According to r²SCAN+rVV10, TlLaP2Se6 in P2_1/c has a formation energy of -0.8 eV/atom.

According to r2SCAN, LaNpN3 in Imma has a formation energy of -1.5 eV/atom.

At the r2SCAN level, La2CrIr3P4 in P-4m2 shows a formation energy of -1.1 eV/atom.

According to r2SCAN, Ba3ScNp2O9 in Cm has a formation energy of -3.4 eV/atom.

According to r2SCAN, La8PtAu2 in C2/m has a formation energy of -0.6 eV/atom.

According to r2SCAN, La5Rh2In in I4/mcm has a formation energy of -0.6 eV/atom.

At the r2SCAN level, HoAuO3 in P2_1/m shows a formation energy of -2.1 eV/atom.

At the r2SCAN level, TiAuIn in P6_3/mmc shows a formation energy of -0.3 eV/atom.

At the r2SCAN level, AgRuF6 in F-43m shows a formation energy of -1.8 eV/atom.

According to r2SCAN, NiAu6Zn12 in R-3m has a formation energy of -0.1 eV/atom.

According to r2SCAN, SrNiAgGe2 in I-4m2 has a formation energy of -0.3 eV/atom.

At the r2SCAN level, MgPdAgAu in F-43m shows a formation energy of -0.4 eV/atom.

According to r2SCAN, LiLaSi in P-62m has a formation energy of -0.6 eV/atom.

According to r2SCAN, BaAg8Al4 in I4/mmm has a formation energy of -0.1 eV/atom.

According to r2SCAN, Y5SeS5 in C2/m has a formation energy of -2.3 eV/atom.

At the r²SCAN+rVV10 level, C14H15Cl2NS in P-1 shows a formation energy of -0.1 eV/atom.

At the r2SCAN level, Mg8Pd2Zn in C2/m shows a formation energy of -0.3 eV/atom.

At the r2SCAN level, EuCu(CO3)2 in C2/c shows a formation energy of -1.8 eV/atom.

According to r2SCAN, TiMnPd4 in C2/m has a formation energy of -0.5 eV/atom.

According to r²SCAN+rVV10, PbPaCl6 in C2/m has a formation energy of -1.9 eV/atom.

According to r2SCAN, MgNiPt2 in I4/mmm has a formation energy of -0.5 eV/atom.

At the r2SCAN level, LaCu2Al in R-3m shows a formation energy of -0.3 eV/atom.

According to r2SCAN, CoNi6Rh2 in C2/m has a formation energy of 0.0 eV/atom.

According to r2SCAN, Sr5Si6 in Cmmm has a formation energy of -0.5 eV/atom.

According to r2SCAN, Ba3In2 in P4_32_12 has a formation energy of -0.5 eV/atom.

According to r2SCAN, Ag6CdF12 in R-3 has a formation energy of -1.4 eV/atom.

According to r2SCAN, ZrTi2Rh in P4/mmm has a formation energy of -0.4 eV/atom.

At the r2SCAN level, Sc3Ga2Al in P4/mmm shows a formation energy of -0.6 eV/atom.

At the r2SCAN level, Ti5Al2Sn in I4/mmm shows a formation energy of -0.4 eV/atom.

According to r2SCAN, Sr3Sn2 in P4_32_12 has a formation energy of -0.7 eV/atom.

According to r²SCAN+rVV10, CF4 in C2/c has a formation energy of -2.0 eV/atom.

According to r2SCAN, ZrTaCo in Fmmm has a formation energy of -0.1 eV/atom.